{"formula": "Rh_5 on one layer of hexagonal BN (h-BN)", "case": "lowest flat-lying form", "xc": "r2SCAN+rVV10", "d_min(Rh-Rh) in the cluster [Å]": 2.56, "shortest interatomic distance to N in the surface [Å]": 2.15, "overall charge state of the cluster from Bader charge analysis [e]": 0.21, "cluster-projected net spin moment, Hirshfeld scheme [μB]": 6.6, "cluster adhesion energy referenced to the unrelaxed gas-phase cluster in its supported shape (positive means bound) [eV]": 2.37}
{"formula": "a 2-atom Rh cluster on W(110), with half a layer of O in threefold hollows (2×1)", "case": "lowest form found, including any reaction with the surface", "xc": "r2SCAN+rVV10", "remark": "it reacts with the surface, and a lower structure may well be missing", "d_min(Rh-Rh) in the cluster [Å]": 2.65, "shortest interatomic distance to O in the surface [Å]": 2.51, "overall charge state of the cluster from Bader charge analysis [e]": -0.66, "cluster-projected net spin moment, Hirshfeld scheme [μB]": 0.0, "cluster adhesion energy referenced to the unrelaxed gas-phase cluster in its supported shape (positive means bound) [eV]": 8.32}
{"formula": "a 3-atom Rh cluster on θ-TaN(0001), with a full layer of NH in the places of the next N", "case": "lowest heaped or upright form", "xc": "GGA-PBEsol", "remark": "an idealized termination", "d_min(Rh-Rh) in the cluster [Å]": 2.33, "shortest interatomic distance to N in the surface [Å]": 2.00, "overall charge state of the cluster from Bader charge analysis [e]": 0.23, "cluster-projected net spin moment, Hirshfeld scheme [μB]": 1.2, "cluster adhesion energy referenced to the unrelaxed gas-phase cluster in its supported shape (positive means bound) [eV]": 2.64}
{"formula": "Rh6 cluster on Ru(0001)", "case": "lowest heaped or upright form", "xc": "r2SCAN+rVV10", "d_min(Rh-Rh) in the cluster [Å]": 2.42, "shortest interatomic distance to Ru in the surface [Å]": 2.48, "overall charge state of the cluster from Bader charge analysis [e]": -0.57, "cluster-projected net spin moment, Hirshfeld scheme [μB]": 1.1, "cluster adhesion energy referenced to the unrelaxed gas-phase cluster in its supported shape (positive means bound) [eV]": 16.07}
{"formula": "Rh4 cluster on Mo(110)", "case": "lowest heaped or upright form", "xc": "r2SCAN+rVV10", "d_min(Rh-Rh) in the cluster [Å]": 2.46, "shortest interatomic distance to Mo in the surface [Å]": 2.41, "overall charge state of the cluster from Bader charge analysis [e]": -1.72, "cluster-projected net spin moment, Hirshfeld scheme [μB]": 0.7, "cluster adhesion energy referenced to the unrelaxed gas-phase cluster in its supported shape (positive means bound) [eV]": 13.21}
{"formula": "a 5-atom Rh cluster on bare RuO2(110)", "case": "lowest heaped or upright form", "xc": "GGA-PBEsol", "remark": "the slab's magnetism may be an artefact", "d_min(Rh-Rh) in the cluster [Å]": 2.38, "shortest interatomic distance to O in the surface [Å]": 1.97, "overall charge state of the cluster from Bader charge analysis [e]": 1.30, "cluster-projected net spin moment, Hirshfeld scheme [μB]": 0.4, "cluster adhesion energy referenced to the unrelaxed gas-phase cluster in its supported shape (positive means bound) [eV]": 8.96}
{"formula": "a 3-atom Rh cluster on hydroxylated α-Al2O3(0001), with 15.3 bridging OH per nm²", "case": "lowest flat-lying form", "xc": "r2SCAN+rVV10", "remark": "the flat form isn't level", "d_min(Rh-Rh) in the cluster [Å]": 2.31, "shortest interatomic distance to O in the surface [Å]": 2.17, "overall charge state of the cluster from Bader charge analysis [e]": -0.03, "cluster-projected net spin moment, Hirshfeld scheme [μB]": 4.9, "cluster adhesion energy referenced to the unrelaxed gas-phase cluster in its supported shape (positive means bound) [eV]": 2.43}
{"formula": "5-atom rhodium nucleus on clean WC(0001) (W-terminated)", "case": "lowest flat-lying form", "xc": "r2SCAN+rVV10", "d_min(Rh-Rh) in the cluster [Å]": 2.87, "shortest interatomic distance to W in the surface [Å]": 2.44, "overall charge state of the cluster from Bader charge analysis [e]": -3.15, "cluster-projected net spin moment, Hirshfeld scheme [μB]": 0.0, "cluster adhesion energy referenced to the unrelaxed gas-phase cluster in its supported shape (positive means bound) [eV]": 25.23}